r2SCAN run on monoclinic HfO2 in P21/c, S on O's site next to Sn on Hf's site, charge +2, on the O site with 3 Hf at 2.04 to 2.14 Å (remark: such values missed their lab check) finished: initial-state O 1s BE shift vs. pristine bulk (one atom, 2.1 Å from defect center) = 0.84 eV, initial-state O 1s BE shift vs. pristine bulk (one atom, 2.2 Å from defect center) = 0.84 eV, initial-state O 1s BE shift vs. pristine bulk (one atom, 2.3 Å from defect center) = 0.60 eV, initial-state O 1s BE shift vs. pristine bulk (one atom, 2.7 Å from defect center) = 0.63 eV, initial-state O 1s BE shift vs. pristine bulk (one atom, 2.8 Å from defect center) = 0.35 eV, initial-state O 1s BE shift vs. pristine bulk (one atom, 3.0 Å from defect center) = 2.71 eV
G0W0@ωB97X-D3(BJ)//ωB97X-D3(BJ) run on gaseous RuBr2(CO), name: dibromo(carbonyl)ruthenium (remark: not checked against measurements) finished: electron binding energy of occupied level 1, numbered downward from the highest with degenerate levels taken together = 9.2 eV, electron binding energy of occupied level 2, numbered downward from the highest with degenerate levels taken together = 9.7 eV, electron binding energy of occupied level 3, numbered downward from the highest with degenerate levels taken together = 10.5 eV, electron binding energy of occupied level 4, numbered downward from the highest with degenerate levels taken together = 10.8 eV, electron binding energy of occupied level 5, numbered downward from the highest with degenerate levels taken together = 11.0 eV, electron binding energy of occupied level 6, numbered downward from the highest with degenerate levels taken together = 11.0 eV